Computed values

We ran DFT-r2SCAN on Al3InP4 in P-43m (300 K) and found that its frequency at 50% cumulative lattice thermal conductivity is 66 cm^-1 and its frequency at 90% cumulative lattice thermal conductivity is 180 cm^-1. When LTT NiNd2O4 (300 K) is calculated with r2SCAN+U, the frequency at 50% cumulative lattice thermal conductivity is 60 cm^-1 and the frequency at 90% cumulative lattice thermal conductivity is 254 cm^-1. When Ba2As2O5 in P2_1/c (300 K) is calculated with DFT-r2SCAN, the frequency at 50% cumulative lattice thermal conductivity is 40 cm^-1 and the frequency at 90% cumulative lattice thermal conductivity is 127 cm^-1. When ZnTmCsSe3 in Cmcm (300 K) is calculated with r2SCAN+rVV10, the frequency at 50% cumulative lattice thermal conductivity is 39 cm^-1 and the frequency at 90% cumulative lattice thermal conductivity is 102 cm^-1. We ran DFT-r2SCAN on La2SeSF2 in P4mm (600 K) and found that its frequency at 50% cumulative lattice thermal conductivity is 59 cm^-1 and its frequency at 90% cumulative lattice thermal conductivity is 145 cm^-1. When Ge2SbS3 in P2_1/m (300 K) is calculated with r2SCAN+rVV10, the frequency at 50% cumulative lattice thermal conductivity is 49 cm^-1 and the frequency at 90% cumulative lattice thermal conductivity is 125 cm^-1. When dizinc titanate in Fd-3m (300 K) is calculated with DFT-r2SCAN, the frequency at 50% cumulative lattice thermal conductivity is 56 cm^-1 and the frequency at 90% cumulative lattice thermal conductivity is 181 cm^-1. We ran DFT-r2SCAN on 8H perovskite Ru3Ba4NaO12 (300 K) and found that its frequency at 50% cumulative lattice thermal conductivity is 50 cm^-1 and its frequency at 90% cumulative lattice thermal conductivity is 145 cm^-1. We ran r2SCAN+U on MnCo3La4O12 in P-1 (600 K) and found that its frequency at 50% cumulative lattice thermal conductivity is 63 cm^-1 and its frequency at 90% cumulative lattice thermal conductivity is 372 cm^-1. When CaZnPF in P4/nmm (at 300 K) is calculated with DFT-r2SCAN, the frequency at 50% cumulative lattice thermal conductivity is 67 cm^-1 and the frequency at 90% cumulative lattice thermal conductivity is 216 cm^-1. When YScB2O6 in R-3 (600 K) is calculated with DFT-r2SCAN, the frequency at 50% cumulative lattice thermal conductivity is 84 cm^-1 and the frequency at 90% cumulative lattice thermal conductivity is 252 cm^-1. When Ca2PdO4 in Pbam (at 300 K) is calculated with DFT-r2SCAN, the frequency at 50% cumulative lattice thermal conductivity is 90 cm^-1 and the frequency at 90% cumulative lattice thermal conductivity is 273 cm^-1. When alpha-quartz SiO2 in P3221 (at 600 K) is calculated with DFT-r2SCAN, the frequency at 50% cumulative lattice thermal conductivity is 140 cm^-1 and the frequency at 90% cumulative lattice thermal conductivity is 464 cm^-1. We ran DFT-r2SCAN on BaHfP2O8 in P-3 (300 K) and found that its frequency at 50% cumulative lattice thermal conductivity is 67 cm^-1 and its frequency at 90% cumulative lattice thermal conductivity is 301 cm^-1. We ran DFT-r2SCAN on copper iron tin sulphide in P-42m (300 K) and found that its frequency at 50% cumulative lattice thermal conductivity is 40 cm^-1 and its frequency at 90% cumulative lattice thermal conductivity is 74 cm^-1. When Ag2Al2Se3S in C2 (at 300 K) is calculated with DFT-r2SCAN, the frequency at 50% cumulative lattice thermal conductivity is 35 cm^-1 and the frequency at 90% cumulative lattice thermal conductivity is 246 cm^-1. We ran DFT-r2SCAN on Al2TeS4 in I4/m (300 K) and found that its frequency at 50% cumulative lattice thermal conductivity is 51 cm^-1 and its frequency at 90% cumulative lattice thermal conductivity is 182 cm^-1. When MoW3S8 in P-6m2 (300 K) is calculated with r2SCAN+rVV10, the frequency at 50% cumulative lattice thermal conductivity is 107 cm^-1 and the frequency at 90% cumulative lattice thermal conductivity is 148 cm^-1. We ran DFT-r2SCAN on AlScZnO4 in Imma (300 K) and found that its frequency at 50% cumulative lattice thermal conductivity is 79 cm^-1 and its frequency at 90% cumulative lattice thermal conductivity is 234 cm^-1. We ran DFT-r2SCAN on MAX-phase InZr2N (300 K) and found that its frequency at 50% cumulative lattice thermal conductivity is 100 cm^-1 and its frequency at 90% cumulative lattice thermal conductivity is 181 cm^-1. When beta-CrPO4 in Cmcm (at 600 K) is calculated with r2SCAN+U, the frequency at 50% cumulative lattice thermal conductivity is 114 cm^-1 and the frequency at 90% cumulative lattice thermal conductivity is 279 cm^-1. When MgP in P42/mnm (at 600 K) is calculated with DFT-r2SCAN, the frequency at 50% cumulative lattice thermal conductivity is 75 cm^-1 and the frequency at 90% cumulative lattice thermal conductivity is 193 cm^-1. We ran r2SCAN+rVV10 on Al2MgSe2S2 in R-3m (300 K) and found that its frequency at 50% cumulative lattice thermal conductivity is 73 cm^-1 and its frequency at 90% cumulative lattice thermal conductivity is 127 cm^-1. We ran DFT-r2SCAN on Y2MoO6 in C2/c (at 600 K) and found that its frequency at 50% cumulative lattice thermal conductivity is 62 cm^-1 and its frequency at 90% cumulative lattice thermal conductivity is 300 cm^-1. When iron diindium tetraselenide in I-42m (300 K) is calculated with r2SCAN+rVV10, the frequency at 50% cumulative lattice thermal conductivity is 35 cm^-1 and the frequency at 90% cumulative lattice thermal conductivity is 63 cm^-1. When tungsten sulfide selenide in P-3m1 (600 K) is calculated with r2SCAN+rVV10, the frequency at 50% cumulative lattice thermal conductivity is 94 cm^-1 and the frequency at 90% cumulative lattice thermal conductivity is 137 cm^-1. We ran DFT-r2SCAN on diplatinum silicide in I4/mmm (300 K) and found that its frequency at 50% cumulative lattice thermal conductivity is 94 cm^-1 and its frequency at 90% cumulative lattice thermal conductivity is 142 cm^-1. We ran DFT-r2SCAN on SnSc2MgO6 in R3 (600 K) and found that its frequency at 50% cumulative lattice thermal conductivity is 74 cm^-1 and its frequency at 90% cumulative lattice thermal conductivity is 222 cm^-1. We ran r2SCAN+U+rVV10 on cobalt(II) fluorosulfate in P-3 (300 K) and found that its frequency at 50% cumulative lattice thermal conductivity is 54 cm^-1 and its frequency at 90% cumulative lattice thermal conductivity is 176 cm^-1. When CoZrSbO6 in P42nm (at 600 K) is calculated with r2SCAN+U, the frequency at 50% cumulative lattice thermal conductivity is 78 cm^-1 and the frequency at 90% cumulative lattice thermal conductivity is 256 cm^-1. We ran DFT-r2SCAN on AuP in Imma (300 K) and found that its frequency at 50% cumulative lattice thermal conductivity is 38 cm^-1 and its frequency at 90% cumulative lattice thermal conductivity is 181 cm^-1. We ran r2SCAN+U on dimanganese silicate in Pnma (600 K) and found that its frequency at 50% cumulative lattice thermal conductivity is 70 cm^-1 and its frequency at 90% cumulative lattice thermal conductivity is 326 cm^-1.